Simulation summary

We ran HSE on a neutral In-on-Al antisite (site 3 of 3) in InAl5As6 [R3] (24-atom cell) and found that its calculated max. energy gap near E_F is 2.123 eV and its calculated highest occupied to lowest unoccupied eigenvalue gap is 2.123 eV.
We ran GGA-PBEsol on V(P) (q = 0) (5-fold site) in triclinic In2PSb [P-1] (36-atom cell, from the pure elements) and found that its defect formation enthalpy ΔH_f is 0.82 eV.
We ran HSE on trigonal PbVAsO6 [P312] and found that its calculated lowest direct band-gap energy E_dir is 1.617 eV and its reciprocal of the direction-averaged inverse hole effective mass is 0.594 mₑ.
We ran HSE on a neutral Sb vacancy in CaZnSbH [P3m1] (36-atom cell, from the pure elements) (remark: doubtful: it includes the strain energy of another functional's geometry) and found that its defect formation enthalpy ΔH_f is 2.50 eV.